{"compound": "supported Al_5 cluster on hydroxylated α-Al2O3(0001) at a bridging-OH density of 15.3 nm⁻²", "system": "unreacted on the surface", "method": "r2SCAN+rVV10", "remark": "this method missed its lab check; may include a change of the surface itself; rests on an intact structure that is metastable against reacting with the surface", "energy of the heaped or upright form less the flat-lying form [eV]": -1.29}
{"compound": "Mo2 adsorbed on single-layer 1T-HfS2", "system": "unreacted on the surface", "method": "rev-vdW-DF2", "remark": "the same calculation in r2SCAN+rVV10 missed its lab check; rests on an intact structure that is metastable against reacting with the surface", "energy of the heaped or upright form less the flat-lying form [eV]": 0.72}
{"compound": "niobium cluster (n = 2) on a monolayer WSe2 support", "system": "unreacted on the surface", "method": "DFT-PBEsol", "remark": "the same calculation in r2SCAN+rVV10 missed its lab check", "energy of the heaped or upright form less the flat-lying form [eV]": 0.53}
{"compound": "cluster of 5 Cu atoms on the 2×1-reconstructed Si(100) surface with one H adsorbed on each dimer atom", "system": "unreacted on the surface", "method": "rev-vdW-DF2", "remark": "the same calculation in r2SCAN+rVV10 missed its lab check; rests on an intact structure that is metastable against reacting with the surface", "energy of the heaped or upright form less the flat-lying form [eV]": 0.09}
{"compound": "a 6-atom W cluster on Cu(111)", "system": "unreacted with the surface", "method": "DFT-PBEsol", "remark": "the same calculation in r2SCAN+rVV10 missed its lab check; a larger cell may hold a lower, longer shape; rests on an intact structure that is metastable against reacting with the surface", "energy of the heaped or upright form less the flat-lying form [eV]": -0.52}
{"compound": "adsorbed W cluster of size n = 4 on W(110)", "system": "unreacted on the surface", "method": "RPBE", "remark": "the same calculation in r2SCAN+rVV10 missed its lab check", "energy of the heaped or upright form less the flat-lying form [eV]": 2.25}
{"compound": "a 5-atom Mn cluster on bare monoclinic HfO2(-111)", "system": "unreacted with the surface", "method": "DFT-PBEsol", "remark": "the same calculation in r2SCAN+rVV10 missed its lab check; its magnetic state differs between methods", "energy of the heaped or upright form less the flat-lying form [eV]": -0.15}
{"compound": "3-atom In cluster on Ru(0001), with a full layer of H in fcc hollows", "system": "unreacted on the surface", "method": "DFT-PBEsol", "remark": "the same calculation in r2SCAN+rVV10 missed its lab check", "energy of the heaped or upright form less the flat-lying form [eV]": 0.72}
{"compound": "6-atom molybdenum nucleus on the clean RuAl(110) surface", "system": "unreacted on the surface", "method": "DFT-PBEsol", "remark": "the same calculation in r2SCAN+rVV10 missed its lab check", "energy of the heaped or upright form less the flat-lying form [eV]": 0.65}
{"compound": "supported Ta_5 cluster on bare TiN(111), Ti-terminated", "system": "unreacted on the surface", "method": "r2SCAN+rVV10", "remark": "this method missed its lab check; the slab's magnetism may be an artefact", "energy of the heaped or upright form less the flat-lying form [eV]": 0.98}
{"compound": "4-atom tantalum nucleus on the clean TaC(100) surface", "system": "unreacted on the surface", "method": "DFT-PBEsol", "remark": "the same calculation in r2SCAN+rVV10 missed its lab check", "energy of the heaped or upright form less the flat-lying form [eV]": 3.38}
{"compound": "a 4-atom Ni cluster on bare tetragonal W2N(001), of the β-Mo2N type", "system": "unreacted with the surface", "method": "RPBE", "remark": "the same calculation in r2SCAN+rVV10 missed its lab check; rests on an intact structure that is metastable against reacting with the surface; the surface is metastable, as it has a lower form", "energy of the heaped or upright form less the flat-lying form [eV]": 1.49}
{"compound": "5-atom tungsten nucleus on the clean MgO(100) surface", "system": "unreacted on the surface", "method": "r2SCAN+rVV10", "remark": "this method missed its lab check; the flat form isn't level", "energy of the heaped or upright form less the flat-lying form [eV]": -2.19}
{"compound": "4-atom Ta cluster on bare θ-TaN(0001), ending in Ta", "system": "unreacted on the surface", "method": "DFT-PBEsol", "remark": "the same calculation in r2SCAN+rVV10 missed its lab check", "energy of the heaped or upright form less the flat-lying form [eV]": 1.58}
{"compound": "a 6-atom Rh cluster on graphene", "system": "unreacted with the surface", "method": "rev-vdW-DF2", "remark": "the same calculation in r2SCAN+rVV10 missed its lab check", "energy of the heaped or upright form less the flat-lying form [eV]": -0.90}
{"compound": "cluster of 4 Cu atoms on the 2×1-reconstructed Ge(100) surface with one H adsorbed on each dimer atom", "system": "unreacted on the surface", "method": "DFT-PBEsol", "remark": "the same calculation in r2SCAN+rVV10 missed its lab check; may include a change of the surface itself; an atom lies within the surface; rests on an intact structure that is metastable against reacting with the surface; the flat form isn't level", "energy of the heaped or upright form less the flat-lying form [eV]": 0.10}
{"compound": "silver cluster (n = 6) on a monolayer MoS2 support", "system": "unreacted on the surface", "method": "rev-vdW-DF2", "remark": "the same calculation in r2SCAN+rVV10 missed its lab check; the flat form isn't level", "energy of the heaped or upright form less the flat-lying form [eV]": -0.21}
{"compound": "Ir_4 adsorbed on F-covered α-cristobalite SiO2(101) (4.9 F/nm²)", "system": "unreacted on the surface", "method": "rev-vdW-DF2", "remark": "the same calculation in r2SCAN+rVV10 missed its lab check; rests on an intact structure that is metastable against reacting with the surface; the flat form isn't level", "energy of the heaped or upright form less the flat-lying form [eV]": -1.47}
{"compound": "6-atom cobalt nucleus on the clean GaN(10-10) surface", "system": "unreacted on the surface", "method": "r2SCAN+rVV10", "remark": "this method missed its lab check; the flat form isn't level", "energy of the heaped or upright form less the flat-lying form [eV]": 0.10}
{"compound": "a 6-atom W cluster on monolayer WS2", "system": "unreacted with the surface", "method": "r2SCAN+rVV10", "remark": "this method missed its lab check", "energy of the heaped or upright form less the flat-lying form [eV]": -3.28}
{"compound": "a 4-atom Ru cluster on bare AlN(10-10)", "system": "unreacted with the surface", "method": "rev-vdW-DF2", "remark": "the same calculation in r2SCAN+rVV10 missed its lab check; a larger cell may hold a lower, longer shape; its magnetic state differs between methods", "energy of the heaped or upright form less the flat-lying form [eV]": 0.78}
{"compound": "6-atom rhodium nucleus on the clean RuO2(110) surface", "system": "unreacted on the surface", "method": "r2SCAN+rVV10", "remark": "this method missed its lab check; the slab's magnetism may be an artefact", "energy of the heaped or upright form less the flat-lying form [eV]": 0.17}
{"compound": "adsorbed Ag cluster of size n = 6 on Ag(111)", "system": "unreacted on the surface", "method": "DFT-PBEsol", "remark": "the same calculation in r2SCAN+rVV10 missed its lab check", "energy of the heaped or upright form less the flat-lying form [eV]": 0.30}
{"compound": "molybdenum cluster (n = 4) on a monolayer MoSe2 support", "system": "unreacted on the surface", "method": "HSE06+D3(BJ)//r2SCAN+rVV10", "remark": "the same calculation in r2SCAN+rVV10 missed its lab check; rests on an intact structure that is metastable against reacting with the surface; the program warned about an electronic state", "energy of the heaped or upright form less the flat-lying form [eV]": -0.17}